Simulation summary

According to r²SCAN+rVV10, an isolated sheet of BN (space group No. 187) (1 layer) has an electron effective mass of 0.94 m0.

At the r2SCAN level, SnBiSbTe4 (space group R3m) shows an electron effective mass of 0.16 m0.

According to AM05, ScAlO3 (space group No. 12) has an electron effective mass of 1.32 m0.

At the PBEsol+D3 level, a sheet of beta-InSe (space group P63/mmc) (1 layer) shows an electron effective mass of 0.18 m0.

At the PBE+D3(BJ) level, ordered Hf0.8Ti0.2S2 (space group No. 12) shows an electron effective mass of 0.76 m0.

According to LDA, Ga3Al3As3Sb2P (space group No. 157) (remark: doubtful) has an electron effective mass of 0.25 m0.

At the LDA level, an isolated sheet of 2H-WTe2 (2 layers) (remark: doubtful) shows an electron effective mass of 0.46 m0.

According to r²SCAN+D3(BJ), Bi4Sb2Te9 (space group C2/m) has an electron effective mass of 0.13 m0.

At the LDA level, ordered In1.5Al0.5O3 (space group No. 8) shows an electron effective mass of 0.22 m0.

At the optB88-vdW level, ordered Hf0.25Zr0.75O2 (space group No. 121) shows an electron effective mass of 0.82 m0.

At the LDA level, CdAl2SO3 (space group R-3m) shows an electron effective mass of 0.25 m0.

At the PBEsol level, LiCuAgTeS3I (space group No. 1) shows an electron effective mass of 0.36 m0.